Calculated properties

formula, space group, functional, remark, hole effective mass (harmonic mean over directions) [m₀]
Zn2Cd3S3Se2, "R3m, rhombohedral", r²SCAN+D4, -, 0.388
La2H2Te2SeS, "Pm, monoclinic", N12-SX, doubtful, 0.686
HfAuAl, "F-43m, cubic", DFT (r2SCAN), doubtful: two programs disagree under PBEsol, 0.940
Be2CdZnTe2Se2, "Pmm2, orthorhombic", DFT (r2SCAN), -, 0.290
PtSn2S3Se3, "P3m1, trigonal", DFT (r2SCAN), -, 1.231
RbNaZnO2, "I4mm, tetragonal", DFT (r2SCAN), doubtful, 2.177
RbSc2Br7, "Cmmm, orthorhombic", DFT (r2SCAN), doubtful, 1.558
YGaO2S, "P4mm, tetragonal", DFT (LDA), -, 0.689